DFT results

In₂Ni₃W in P4/mmm by PET-OMat-S (machine-learned potential) → lowest zone-centre optic mode frequency (negative when imaginary) 77.89 cm-1
GeMoSi in P3₂12, (0001)-plane biaxial strain: +1.5% by DFT-HSE06 → lowest zone-centre optic mode frequency (negative when imaginary) 153.2 cm-1
NaYW2O8 in I-4, on the lattice of NaBiW2O8 by DFT-PBEsol → lowest zone-centre optic mode frequency (negative when imaginary) 78.48 cm-1
Cu₂Te in P6₃/mmc by DFT-r2SCAN → lowest zone-centre optic mode frequency (negative when imaginary) -32.11 cm-1
B20 AlPt in P2₁3, (111)-plane biaxial strain: -0.8% by CHGNet 0.3.0 (machine-learned potential) → lowest zone-centre optic mode frequency (negative when imaginary) 54.58 cm-1
Al₅As₅GaP in P3m1, (0001)-plane biaxial strain: -2.4% by DFT-r2SCAN → lowest zone-centre optic mode frequency (negative when imaginary) 44.17 cm-1, mean high-frequency relative permittivity 8.410, n∞ (orientational average) 2.900, double refraction (ne − no) 0.088
AsNbZr in I4/mmm by PET-OMat-S (machine-learned potential) → lowest zone-centre optic mode frequency (negative when imaginary) 106.0 cm-1
CrB-type SiY in Cmcm, +3% biaxial (100) strain at constant perpendicular cell length by DFT-r2SCAN → lowest zone-centre optic mode frequency (negative when imaginary) 142.8 cm-1
InS₂Sc in P6₃/mmc by N12 → lowest zone-centre optic mode frequency (negative when imaginary) 32.23 cm-1, mean high-frequency relative permittivity 11.03, n∞ (orientational average) 3.322
Ba2ZnH6 in P-3m1 by DFT-r2SCAN → lowest zone-centre optic mode frequency (negative when imaginary) 97.23 cm-1, mean high-frequency relative permittivity 5.255, n∞ (orientational average) 2.292, double refraction (ne − no) -0.081
ordered Ca₂NCl₀.₅I₀.₅ in P6̄m2, -3% strain along [112̄0], no Poisson relaxation by DFT-PBEsol → lowest zone-centre optic mode frequency (negative when imaginary) 66.09 cm-1
BaMgO₂ in P3₁21 by SevenNet-0 (machine-learned potential) → lowest zone-centre optic mode frequency (negative when imaginary) 78.93 cm-1
CaCu₂Se₄Si in I4̄2m by PBEsol+U+D4 → lowest zone-centre optic mode frequency (negative when imaginary) 20.69 cm-1
Ga₂MgN₄Si in I4̄2m, at 6 GPa by DFT-PBEsol → lowest zone-centre optic mode frequency (negative when imaginary) 208.6 cm-1, mean high-frequency relative permittivity 5.100, n∞ (orientational average) 2.258, double refraction (ne − no) 0.022
Ga2AlB2P5 in R3m by PET-OMAD-S (machine-learned potential) → lowest zone-centre optic mode frequency (negative when imaginary) 60.32 cm-1
C₃Nb₄Zr₂ in P3̄m1 by DFT-PBEsol → lowest zone-centre optic mode frequency (negative when imaginary) -36.75 cm-1
Hf₂Sb₃Sn in P4̄m2, (100)-plane biaxial strain: +1.5% by DFT-PBEsol → lowest zone-centre optic mode frequency (negative when imaginary) 58.11 cm-1
Al₈NP₇ in P4̄m2 by PET-OMat-S (machine-learned potential) → lowest zone-centre optic mode frequency (negative when imaginary) 121.0 cm-1, average lattice thermal conductivity at 300 K 40.50 W/(m K), basal-plane (⊥ c) lattice thermal conductivity at T = 300 K 41.38 W/(m K), κL,c(300 K) 38.75 W/(m K), mean κ_lat of the monoisotopic crystal at T = 300 K 40.50 W/(m K)
Al₂S₄Sr in I422 by DFT-r2SCAN → lowest zone-centre optic mode frequency (negative when imaginary) 63.30 cm-1, mean high-frequency relative permittivity 4.230, n∞ (orientational average) 2.057, double refraction (ne − no) 0.104
Se₄TaTl₃ in I4̄3m by SOGGA11 → lowest zone-centre optic mode frequency (negative when imaginary) -59.74 cm-1
Ga₂O₇Si₂ in Fd3̄m by DFT-r2SCAN → lowest zone-centre optic mode frequency (negative when imaginary) -123.0 cm-1
Zr2Sn2PtS10 in P-3m1, at 0.5 GPa by PET-OMat-S+D3(BJ) (machine-learned potential) → lowest zone-centre optic mode frequency (negative when imaginary) 18.63 cm-1
Fr4ZnSb2 in R-3m by DFT-r2SCAN → lowest zone-centre optic mode frequency (negative when imaginary) 18.82 cm-1
AsCdGeP in R3m by PET-OMAD-S (machine-learned potential) → lowest zone-centre optic mode frequency (negative when imaginary) 55.28 cm-1